Simulation summary

Task: estimate the PBEsol ΔSCF on r²SCAN+rVV10 geometries result for a surface Ni atom (bonded to 4 Si, and to C and Al of the adsorbate; 0.3 Å above the adsorbate-free surface's top heavy atom) beside intact adsorbed AlMe2Cl on bare NiSi(010), in the setting Pnma, whose b is the shortest axis (coverage 0.89 per nm²) (remark: its lab check passed, but had no case like this; the thin slab distorts; the surface is metastable, as it has a lower form; at best metastable, as a reacted form is lower).
Answer: Ni 2p3/2 relative binding energy (substrate line set to zero) -0.58 eV